Calculated properties

At the DFT (LDA) level, Si$_{\mathrm{B}}$ (site 2 of 2) in Ba$_5$B$_4$O$_{10}$F$_2$ (C2/c) (1/8 substitution) shows a net spin magnetic moment per cell of 1 μB and a highest spin magnetic moment among all atomic sites of 0.172 μB. According to DFT-r2SCAN, Cd$_{\mathrm{V}}$ in MgV$_2$O$_5$ (Cmcm) (dopant: Cd, 12.5%) has a net spin magnetic moment per cell of 5 μB and a highest spin magnetic moment among all atomic sites of 0.972 μB. At the DFT-r2SCAN level, Cl$_{\mathrm{Se}}$ (next to 3 Cd and 1 Zn) in Cd$_2$ZnSeTe$_2$ (P3m1) (1/6 substitution) (remark: doubtful: the moment doesn't fit the electron count, so bands are partly filled on this k-mesh) shows a net spin magnetic moment per cell of 0.555 μB and a highest spin magnetic moment among all atomic sites of 0.024 μB. At the DFT (LDA) level, a neutral Mg-on-Sb antisite in BaMg2Sb2 (C2/c) (40-atom cell) (remark: doubtful: a missing or small moment may come from starting with too little spin, or none) shows a net spin magnetic moment per cell of 0.000 μB and a highest spin magnetic moment among all atomic sites of 0.000 μB. According to DFT-r2SCAN, N$_{\mathrm{O}}$ (4-fold site) in orthorhombic perovskite NaUO$_3$ (1/24 substitution) has a net spin magnetic moment per cell of 6.999 μB and a highest spin magnetic moment among all atomic sites of 1.068 μB. According to EV93, N$_{\mathrm{O}}$ in SrZnO$_2$ (R$\bar{3}$m) (1/14 substitution) has a net spin magnetic moment per cell of 0.999 μB and a highest spin magnetic moment among all atomic sites of 0.532 μB. At the DFT-r2SCAN level, neutral Va$_{\mathrm{Rh}}$ in Li$_2$RhO$_2$F (P$\bar{3}$m1) (supercell of 54 atoms) shows a net spin magnetic moment per cell of 3 μB and a highest spin magnetic moment among all atomic sites of 0.261 μB. At the DFT-r2SCAN level, a neutral In vacancy (site 2 of 3) in ScIn3S6 (P21/m) (40-atom cell) (remark: doubtful) shows a net spin magnetic moment per cell of 1 μB. According to PBEsol+SOC, Mo substituting for V in Mg3VO4 (Pm-3m) (1 in 4) has a net spin magnetic moment per cell of 0.960 μB, a highest spin magnetic moment among all atomic sites of 2.427 μB and a maximum absolute local orbital moment of 0.083 μB. At the DFT (LDA) level, Ti$_{\mathrm{Al}}$ in chalcopyrite AgAlTe$_2$ (1/8 substitution) shows a net spin magnetic moment per cell of 1 μB and a highest spin magnetic moment among all atomic sites of 0.948 μB. According to DFT-r2SCAN, neutral Va$_{\mathrm{Sc}}$ in YSc$_2$In$_3$N$_6$ (P4/mmm) (supercell of 48 atoms) (remark: doubtful: the moment doesn't fit the electron count, so bands are partly filled on this k-mesh) has a net spin magnetic moment per cell of 2.556 μB and a highest spin magnetic moment among all atomic sites of 0.233 μB. According to DFT-PBEsol, Si substituting for P in CsPO2H2 (Pnma) (1 in 8) has a net spin magnetic moment per cell of 1 μB and a highest spin magnetic moment among all atomic sites of 0.216 μB. At the N12 level, Zn$_{\mathrm{Cu}}$ in Rb$_2$CuTaSe$_4$ (P$\bar{1}$) (1/4 substitution) shows a net spin magnetic moment per cell of 0.995 μB and a highest spin magnetic moment among all atomic sites of 0.217 μB. According to SCAN+rVV10, As$_{\mathrm{O}}$ in R-phase BiFeO$_3$ (1/18 substitution) has a net spin magnetic moment per cell of 0.997 μB and a highest spin magnetic moment among all atomic sites of 3.953 μB. At the MS0 level, neutral Va$_{\mathrm{Si}}$ (site 2 of 7) in SnGe$_2$Si$_7$ (P1) (supercell of 30 atoms) (remark: doubtful: the moment doesn't fit the electron count, so bands are partly filled on this k-mesh) shows a net spin magnetic moment per cell of 0.889 μB and a highest spin magnetic moment among all atomic sites of 0.192 μB. According to DFT-PBEsol, Cl substituting for Se (site 1 of 4) in MgCd3Se2Te2 (P3m1) (1 in 12) (remark: doubtful) has a net spin magnetic moment per cell of 0.434 μB and a highest spin magnetic moment among all atomic sites of 0.024 μB. At the DFT-PBEsol level, neutral H$_{\mathrm{i}}$ in LaNiO$_6$At (P312) (supercell of 27 atoms) shows a net spin magnetic moment per cell of 0.992 μB and a highest spin magnetic moment among all atomic sites of 0.356 μB. At the PBEsol+D3 level, neutral Te$_{\mathrm{In}}$ (site 4 of 4) in In$_4$Ga$_4$Se$_7$Te (P1) (supercell of 32 atoms) shows a net spin magnetic moment per cell of 1 μB and a highest spin magnetic moment among all atomic sites of 0.206 μB. At the mBJ level, Cr$_{\mathrm{Fe}}$ in ZrFeZn$_4$ (F$\bar{4}$3m) (1/4 substitution) (remark: doubtful: the moment doesn't fit the electron count, so bands are partly filled on this k-mesh) shows a net spin magnetic moment per cell of 2.576 μB and a highest spin magnetic moment among all atomic sites of 2.117 μB. At the DD-PBE0 level, Sb$_{\mathrm{S}}$ (site 4 of 4) in MgCd$_5$S$_6$ (R3) (dopant: Sb, 4.17%) shows a net spin magnetic moment per cell of 1 μB and a highest spin magnetic moment among all atomic sites of 0.386 μB. At the LDA+U level, neutral Va$_{\mathrm{Se}}$ (site 1 of 4) in CdZn$_4$Se$_4$Te (Cm) (supercell of 30 atoms) shows a net spin magnetic moment per cell of 0.085 μB and a highest spin magnetic moment among all atomic sites of 0.017 μB. According to WC, Ag$_{\mathrm{Cd}}$ (site 2 of 2) in Cd$_2$InAl$_3$O$_8$ (Cm) (1/4 substitution) has a net spin magnetic moment per cell of 1 μB and a highest spin magnetic moment among all atomic sites of 0.285 μB. According to r²SCAN+rVV10, neutral Va$_{\mathrm{Sn}}$ (site 2 of 2) in K$_3$AuSn$_4$ (Pmmn) (supercell of 32 atoms) (remark: doubtful: the moment doesn't fit the electron count, so bands are partly filled on this k-mesh) has a net spin magnetic moment per cell of 0.667 μB and a highest spin magnetic moment among all atomic sites of 0.072 μB. At the DFT-r2SCAN level, neutral Va$_{\mathrm{Sb}}$ (site 3 of 3) in InAl$_4$Sb$_5$ (I$\bar{4}$m2) (supercell of 30 atoms) (remark: doubtful: the moment doesn't fit the electron count, so bands are partly filled on this k-mesh) shows a net spin magnetic moment per cell of 0.718 μB and a highest spin magnetic moment among all atomic sites of 0.107 μB.